First-principles data

Calculations on Sc₂Pd₃Ga [P-3m1, #164] with G₀W₀@r²SCAN yield a hot-electron lifetime at 2 eV (G0W0) of 5.3 fs, a G0W0 electron inelastic mean free path at 2 eV of 1.15 nm, a G0W0 electron inelastic mean free path at 5 eV of 0.6 nm, a hot-hole lifetime at 2 eV (G0W0) of 5.6 fs and a G0W0 hole inelastic mean free path at 2 eV of 2.8 nm.
With G₀W₀@r²SCAN, we obtain for Sb₃Te₂S₂ [C2/m, #12] a hot-electron lifetime at 2 eV (G0W0) of 6.0 fs, a G0W0 electron inelastic mean free path at 2 eV of 3.6 nm, a G0W0 electron inelastic mean free path at 5 eV of 1.5 nm, a hot-hole lifetime at 2 eV (G0W0) of 13.0 fs and a G0W0 hole inelastic mean free path at 2 eV of 5.3 nm.
With G₀W₀@r²SCAN, we obtain for Hf₂Se₃ [Cc, #9] a hot-electron lifetime at 2 eV (G0W0) of 4.1 fs, a G0W0 electron inelastic mean free path at 2 eV of 0.8 nm, a G0W0 electron inelastic mean free path at 5 eV of 0.4 nm, a hot-hole lifetime at 2 eV (G0W0) of 15.2 fs and a G0W0 hole inelastic mean free path at 2 eV of 5.73 nm.
Calculations on YAl [Cmcm, #63] with G₀W₀@r²SCAN yield a hot-electron lifetime at 2 eV (G0W0) of 3.7 fs, a G0W0 electron inelastic mean free path at 2 eV of 1.7 nm, a G0W0 electron inelastic mean free path at 5 eV of 0.5 nm, a hot-hole lifetime at 2 eV (G0W0) of 1.8 fs and a G0W0 hole inelastic mean free path at 2 eV of 1.0 nm.
Calculations on LiSrGe₂ [Pnma, #62] with G₀W₀@r²SCAN yield a hot-electron lifetime at 2 eV (G0W0) of 6.5 fs, a G0W0 electron inelastic mean free path at 2 eV of 2.8 nm, a G0W0 electron inelastic mean free path at 5 eV of 0.9 nm, a hot-hole lifetime at 2 eV (G0W0) of 4.1 fs and a G0W0 hole inelastic mean free path at 2 eV of 1.5 nm.
With G₀W₀@r²SCAN, we obtain for hexagonal Co₂Ge a hot-electron lifetime at 2 eV (G0W0) of 3.6 fs, a G0W0 electron inelastic mean free path at 2 eV of 1.8 nm, a G0W0 electron inelastic mean free path at 5 eV of 1.1 nm, a hot-hole lifetime at 2 eV (G0W0) of 2.0 fs and a G0W0 hole inelastic mean free path at 2 eV of 0.2 nm.
Calculations on Cu₂Al₃ [P-3m1, #164] with G₀W₀@r²SCAN yield a hot-electron lifetime at 2 eV (G0W0) of 11.7 fs, a G0W0 electron inelastic mean free path at 2 eV of 14.0 nm, a G0W0 electron inelastic mean free path at 5 eV of 3.4 nm, a hot-hole lifetime at 2 eV (G0W0) of 16.8 fs and a G0W0 hole inelastic mean free path at 2 eV of 15.3 nm.
Calculations on BaPdSn [Pnma] (start: r²SCAN) with G₀W₀@r²SCAN yield a hot-electron lifetime at 2 eV (G0W0) of 8.4 fs, a G0W0 electron inelastic mean free path at 2 eV of 2.1 nm, a hot-hole lifetime at 2 eV (G0W0) of 6.9 fs, a G0W0 hole inelastic mean free path at 2 eV of 1.7 nm and a G0W0 electron inelastic mean free path at 5 eV of 0.8 nm.
Calculations on CaCu₄In [F-43m, #216] with G₀W₀@r²SCAN yield a hot-electron lifetime at 2 eV (G0W0) of 19.4 fs, a G0W0 electron inelastic mean free path at 2 eV of 9.1 nm, a G0W0 electron inelastic mean free path at 5 eV of 1.9 nm, a hot-hole lifetime at 2 eV (G0W0) of 10.7 fs and a G0W0 hole inelastic mean free path at 2 eV of 1.3 nm.
Calculations on Mo₅Ge₃ [I4/mcm, #140] with G₀W₀@r²SCAN yield a hot-electron lifetime at 2 eV (G0W0) of 5.3 fs, a G0W0 electron inelastic mean free path at 2 eV of 1.2 nm, a G0W0 electron inelastic mean free path at 5 eV of 0.6 nm, a hot-hole lifetime at 2 eV (G0W0) of 7.7 fs and a G0W0 hole inelastic mean free path at 2 eV of 1.7 nm.
Calculations on Nb₄AlC₃ MAX phase with G₀W₀@r²SCAN yield a hot-electron lifetime at 2 eV (G0W0) of 7.6 fs, a G0W0 electron inelastic mean free path at 2 eV of 2.7 nm, a G0W0 electron inelastic mean free path at 5 eV of 0.7 nm, a hot-hole lifetime at 2 eV (G0W0) of 12.7 fs and a G0W0 hole inelastic mean free path at 2 eV of 4.0 nm.
Calculations on WAl₄ [Cmmm, #65] with G₀W₀@r²SCAN yield a hot-electron lifetime at 2 eV (G0W0) of 4.8 fs, a G0W0 electron inelastic mean free path at 2 eV of 2.73 nm, a G0W0 electron inelastic mean free path at 5 eV of 1.3 nm, a hot-hole lifetime at 2 eV (G0W0) of 3.5 fs and a G0W0 hole inelastic mean free path at 2 eV of 1.6 nm.
Calculations on YNi2Ga2 [I4/mmm] (start: r²SCAN) with G₀W₀@r²SCAN yield a hot-electron lifetime at 2 eV (G0W0) of 5.0 fs, a G0W0 electron inelastic mean free path at 2 eV of 3.8 nm, a hot-hole lifetime at 2 eV (G0W0) of 3.6 fs, a G0W0 hole inelastic mean free path at 2 eV of 0.5 nm and a G0W0 electron inelastic mean free path at 5 eV of 0.8 nm.
Calculations on Cr3Si-type Nb₃Al (start: r²SCAN) with G₀W₀@r²SCAN yield a hot-electron lifetime at 2 eV (G0W0) of 6.4 fs, a G0W0 electron inelastic mean free path at 2 eV of 4.1 nm, a hot-hole lifetime at 2 eV (G0W0) of 4.0 fs, a G0W0 hole inelastic mean free path at 2 eV of 1.1 nm and a G0W0 electron inelastic mean free path at 5 eV of 0.6 nm.
With G₀W₀@r²SCAN, we obtain for ZrPd₆Zn [P4/mmm, #123] a hot-electron lifetime at 2 eV (G0W0) of 13.4 fs, a G0W0 electron inelastic mean free path at 2 eV of 3.1 nm, a G0W0 electron inelastic mean free path at 5 eV of 2.0 nm, a hot-hole lifetime at 2 eV (G0W0) of 4.6 fs and a G0W0 hole inelastic mean free path at 2 eV of 0.9 nm.
With G₀W₀@r²SCAN, we obtain for RaTaSe₃ [P6₃/mmc, #194] a hot-electron lifetime at 2 eV (G0W0) of 4.2 fs, a G0W0 electron inelastic mean free path at 2 eV of 1.5 nm, a G0W0 electron inelastic mean free path at 5 eV of 1.3 nm, a hot-hole lifetime at 2 eV (G0W0) of 5.3 fs and a G0W0 hole inelastic mean free path at 2 eV of 1.9 nm.
With G₀W₀@r²SCAN, we obtain for Ti₅CuGa₃ [P6₃/mcm, #193] a hot-electron lifetime at 2 eV (G0W0) of 3.6 fs, a G0W0 electron inelastic mean free path at 2 eV of 0.4 nm, a G0W0 electron inelastic mean free path at 5 eV of 0.3 nm, a hot-hole lifetime at 2 eV (G0W0) of 3.1 fs and a G0W0 hole inelastic mean free path at 2 eV of 0.7 nm.
With G₀W₀@r²SCAN, we obtain for AgSnTe₂ [P4/mmm, #123] a hot-electron lifetime at 2 eV (G0W0) of 12.4 fs, a G0W0 electron inelastic mean free path at 2 eV of 15.3 nm, a G0W0 electron inelastic mean free path at 5 eV of 2.7 nm, a hot-hole lifetime at 2 eV (G0W0) of 3.8 fs and a G0W0 hole inelastic mean free path at 2 eV of 3.0 nm.
With G₀W₀@r²SCAN, we obtain for RuZn [P4/nmm, #129] a hot-electron lifetime at 2 eV (G0W0) of 5.0 fs, a G0W0 electron inelastic mean free path at 2 eV of 4.3 nm, a G0W0 electron inelastic mean free path at 5 eV of 2.0 nm, a hot-hole lifetime at 2 eV (G0W0) of 8.0 fs and a G0W0 hole inelastic mean free path at 2 eV of 2.9 nm.
Calculations on 1T-ZrTe₂ with G₀W₀@r²SCAN yield a hot-electron lifetime at 2 eV (G0W0) of 3.6 fs, a G0W0 electron inelastic mean free path at 2 eV of 0.8 nm, a G0W0 electron inelastic mean free path at 5 eV of 1.3 nm, a hot-hole lifetime at 2 eV (G0W0) of 6.4 fs and a G0W0 hole inelastic mean free path at 2 eV of 2.8 nm.
Calculations on AuBi₂ [I4/mmm, #139] with G₀W₀@r²SCAN yield a hot-electron lifetime at 2 eV (G0W0) of 7.7 fs, a G0W0 electron inelastic mean free path at 2 eV of 7.6 nm, a G0W0 electron inelastic mean free path at 5 eV of 2.1 nm, a hot-hole lifetime at 2 eV (G0W0) of 8.8 fs and a G0W0 hole inelastic mean free path at 2 eV of 6.3 nm.
With G₀W₀@r²SCAN, we obtain for ordered Hf₀.₂₅Zr₀.₇₅N [Pm-3m, #221] a hot-electron lifetime at 2 eV (G0W0) of 7.0 fs, a G0W0 electron inelastic mean free path at 2 eV of 5.9 nm, a G0W0 electron inelastic mean free path at 5 eV of 1.4 nm, a hot-hole lifetime at 2 eV (G0W0) of 6.5 fs and a G0W0 hole inelastic mean free path at 2 eV of 6.15 nm.
With G₀W₀@r²SCAN, we obtain for CaAu₂Si [Cmcm, #63] a hot-electron lifetime at 2 eV (G0W0) of 6.0 fs, a G0W0 electron inelastic mean free path at 2 eV of 3.7 nm, a G0W0 electron inelastic mean free path at 5 eV of 0.7 nm, a hot-hole lifetime at 2 eV (G0W0) of 6.0 fs and a G0W0 hole inelastic mean free path at 2 eV of 3.82 nm.
Calculations on Fe₂Al₃Si [Fd-3m, #227] with G₀W₀@r²SCAN yield a hot-electron lifetime at 2 eV (G0W0) of 5.1 fs, a G0W0 electron inelastic mean free path at 2 eV of 1.3 nm, a G0W0 electron inelastic mean free path at 5 eV of 1.3 nm, a hot-hole lifetime at 2 eV (G0W0) of 3.6 fs and a G0W0 hole inelastic mean free path at 2 eV of 0.32 nm.
Calculations on CaAg₆Ge₂ [P-3m1, #164] (start: r²SCAN) with G₀W₀@r²SCAN yield a hot-electron lifetime at 2 eV (G0W0) of 9.4 fs, a G0W0 electron inelastic mean free path at 2 eV of 5.9 nm, a hot-hole lifetime at 2 eV (G0W0) of 5.9 fs, a G0W0 hole inelastic mean free path at 2 eV of 4.0 nm and a G0W0 electron inelastic mean free path at 5 eV of 1.3 nm.
Calculations on CaAg₂Ga [Pnma, #62] with G₀W₀@r²SCAN yield a hot-electron lifetime at 2 eV (G0W0) of 7.1 fs, a G0W0 electron inelastic mean free path at 2 eV of 2.5 nm, a G0W0 electron inelastic mean free path at 5 eV of 0.5 nm, a hot-hole lifetime at 2 eV (G0W0) of 5.1 fs and a G0W0 hole inelastic mean free path at 2 eV of 3.1 nm.
Calculations on BiThTe [P4/nmm, #129] with G₀W₀@r²SCAN yield a hot-electron lifetime at 2 eV (G0W0) of 1.8 fs, a G0W0 electron inelastic mean free path at 2 eV of 0.3 nm, a G0W0 electron inelastic mean free path at 5 eV of 0.5 nm, a hot-hole lifetime at 2 eV (G0W0) of 16.9 fs and a G0W0 hole inelastic mean free path at 2 eV of 10.2 nm.
Calculations on Lu₂CoGa₈ [P4/mmm, #123] with G₀W₀@r²SCAN yield a hot-electron lifetime at 2 eV (G0W0) of 13.2 fs, a G0W0 electron inelastic mean free path at 2 eV of 8.6 nm, a G0W0 electron inelastic mean free path at 5 eV of 1.7 nm, a hot-hole lifetime at 2 eV (G0W0) of 6.8 fs and a G0W0 hole inelastic mean free path at 2 eV of 2.5 nm.
With G₀W₀@r²SCAN, we obtain for Zr₄PbC₃ [R-3m, #166] a hot-electron lifetime at 2 eV (G0W0) of 7.6 fs, a G0W0 electron inelastic mean free path at 2 eV of 3.1 nm, a G0W0 electron inelastic mean free path at 5 eV of 0.6 nm, a hot-hole lifetime at 2 eV (G0W0) of 17.0 fs and a G0W0 hole inelastic mean free path at 2 eV of 4.5 nm.
With G₀W₀@r²SCAN, we obtain for WGe₂ [I4/mmm, #139] a hot-electron lifetime at 2 eV (G0W0) of 16.2 fs, a G0W0 electron inelastic mean free path at 2 eV of 10.0 nm, a G0W0 electron inelastic mean free path at 5 eV of 2.6 nm, a hot-hole lifetime at 2 eV (G0W0) of 15.9 fs and a G0W0 hole inelastic mean free path at 2 eV of 6.7 nm.
With G₀W₀@r²SCAN, we obtain for Y₃SiS₂ [Immm, #71] a hot-electron lifetime at 2 eV (G0W0) of 6.7 fs, a G0W0 electron inelastic mean free path at 2 eV of 4.1 nm, a G0W0 electron inelastic mean free path at 5 eV of 0.9 nm, a hot-hole lifetime at 2 eV (G0W0) of 6.8 fs and a G0W0 hole inelastic mean free path at 2 eV of 1.81 nm.
Calculations on LaRhAl6 [P4/mmm] with G₀W₀@r²SCAN yield a hot-electron lifetime at 2 eV (G0W0) of 18.8 fs, a G0W0 electron inelastic mean free path at 2 eV of 3.8 nm, a G0W0 electron inelastic mean free path at 5 eV of 1.1 nm, a hot-hole lifetime at 2 eV (G0W0) of 8.0 fs and a G0W0 hole inelastic mean free path at 2 eV of 3.17 nm.